Calculations on Nb2Cu3 [I4/mmm] with RPA@PBEsol (remark: doubtful: it includes the strain energy of another functional's geometry) yield a formation energy of 0.14 eV/atom.
Calculations on Ba2O5Y2 [P21/c] with r2SCAN (remark: doubtful: the cell's symmetry or starting geometry may have kept it from a lower structure) yield a formation energy of -3.21 eV/atom.
Calculations on ordered MoS0.5Se1.5 [Pmm2] with rVV10 yield a formation energy of -0.68 eV/atom.
Calculations on MgLiCuSiSTe3 [P1] with SevenNet-0 (machine-learned potential) yield a formation energy of -0.58 eV/atom.
With optPBE-vdW, we obtain for ordered Mg0.6Zn0.4Se0.4Te0.6 [Imm2] a formation energy of -0.84 eV/atom.
With AM05, we obtain for Sc4H11F [Cm] (remark: doubtful: it includes the strain energy of another functional's geometry) a formation energy of -0.77 eV/atom.
Calculations on Sc3Zr2N4 [R-3m] with AM05 (remark: doubtful: it includes the strain energy of another functional's geometry) yield a formation energy of -1.98 eV/atom.
Calculations on LaO4W [Cmmm] with r2SCAN yield a formation energy of -2.69 eV/atom.
With PBEsol, we obtain for CuRu8 [I4/mmm] a formation energy of 0.15 eV/atom.
With PBEsol+D3(BJ), we obtain for As3Bi4Se [Pm] (remark: doubtful: it includes the strain energy of another functional's geometry) a formation energy of -0.06 eV/atom.
With PET-MAD-S 1.6 (machine-learned potential), we obtain for CaHfSe3 [Amm2] a formation energy of -1.55 eV/atom.
Calculations on In5La2Zn3 [C2] with r2SCAN yield a formation energy of -0.45 eV/atom.
Calculations on Ru2Y3Zn4 [C2/m] with PBEsol yield a formation energy of -0.30 eV/atom.
With PET-OMat-S (machine-learned potential), we obtain for Hf2SnTe10V2 [P-3m1] (remark: doubtful: it includes the strain energy of another functional's geometry) a formation energy of -0.44 eV/atom.
Calculations on CoNiPtTa [F-43m] with LDA yield a formation energy of -0.32 eV/atom.
With HSE06, we obtain for Zr3SiO8 [I-42m] a formation energy of -3.39 eV/atom.
With AM05, we obtain for Br6CsMo [R-3m] (remark: doubtful: it includes the strain energy of another functional's geometry) a formation energy of -1.14 eV/atom.
Calculations on Co3AgCu4 [Cm] with SevenNet-0 (machine-learned potential) yield a formation energy of 0.20 eV/atom.
With PBEsol, we obtain for Cs2Hg2Te3 [C2/m] a formation energy of -0.55 eV/atom.
Calculations on C3In3Y [P63/mmc] with PBEsol yield a formation energy of 0.47 eV/atom.
Calculations on Ti2Cu2WRu3 [P4mm] with rMS-RPBEl yield a formation energy of -0.09 eV/atom.
With r2SCAN, we obtain for CoCu2Nb [P4/mmm] a formation energy of 0.22 eV/atom.
Calculations on Mo3SSe7Ti [Pm] with vdW-DF2 yield a formation energy of -0.68 eV/atom.
With MACE-MPA-0 (machine-learned potential), we obtain for BaCsI3 [Cmcm] a formation energy of -1.86 eV/atom.
With PET-OMAD-S (machine-learned potential), we obtain for ordered CuBS1.5Se0.5 [Pc] a formation energy of -0.35 eV/atom.
With rVV10, we obtain for S2SeY4 [R-3m] a formation energy of -1.73 eV/atom.
With r2SCAN, we obtain for BaCdPt [P4/nmm] a formation energy of -0.66 eV/atom.
In experiments on Ag2O (Pn-3m), the formation enthalpy is -31.1 kJ/mol (298.15 K). With SCAN, we obtain for argentous oxide [Imma] (remark: doubtful: it includes the strain energy of another functional's geometry) a formation energy of -0.10 eV/atom.
Experimentally, GeS (Pnma) has a formation enthalpy of -69 kJ/mol (orthorhombic). With LDA, we obtain for orthorhombic GeS [Pnma] (remark: doubtful: it relaxed to a cell whose proportions differ from the given one's by over 8%) a formation energy of -0.38 eV/atom.
Calculations on Ag2AlBaS4 [I-42m] with r2SCAN+SOC (remark: doubtful: it includes the strain energy of another functional's geometry) yield a formation energy of -1.13 eV/atom.
With LDA, we obtain for TiNi7 [P-6m2] a formation energy of -0.22 eV/atom.
With HSE06, we obtain for Al4ZrGeS10 [Amm2] (remark: doubtful: it includes the strain energy of another functional's geometry) a formation energy of -0.93 eV/atom.